Calculations on Zr incorporated on the Hf sublattice in Ag1 Hf1 Pd2 in #123 (1 in 8) with r2SCAN+SOC (remark: doubtful: it includes the strain energy of another functional's geometry) yield a substitution energy of 0.12 eV.
Calculations on the (001) surface of Zr2BN in Cmcm (9.5 Å film) with PET-OMat-S (machine-learned potential) yield a surface energy σ of 2.30 J/m².
Calculations on Te substituting for Se in TiSnS3Se in Imm2 (1 in 6) with DFT (r2SCAN) yield a density of states within about 0.4 eV of the Fermi energy of 0.158 states/eV per atom.
Calculations on a (11-20)-oriented Hg1 S2 Se1 Zn2 surface in #156 (9.9 Å film) with SCAN+rVV10 yield a calculated smallest valence-to-conduction band gap at the same k-point of 1.593 eV.
With DFT (PBEsol), we obtain for a (1 1 0)-oriented Ru2 V1 Zn1 surface in #225 (6.3 Å film) a workfunction of 4.81 eV.
Calculations on the neutral Se vacancy in Mo3 S7 Se1 Ta1 in #156 (48-atom cell) with rVV10 yield a density of states within about 0.4 eV of the Fermi energy of 0.248 states/eV per atom.
Calculations on a (0 1 0)-oriented surface of roterbärite (CuPdBiSe3) (7.9 Å film) with DFT (r2SCAN) yield a surface energy σ of 0.55 J/m².
With HSE06+D3(BJ), we obtain for S2 Ta1 in #12 a density of states within about 0.4 eV of the Fermi energy of 0.357 states/eV per atom.